ZrOS (Pmmn) / DFT-PBE / magnetization M 0.00 μ_B/atom
ZnBe2N2 (Pnma) / DFT (r2SCAN) / magnetization M 0.00 μ_B/atom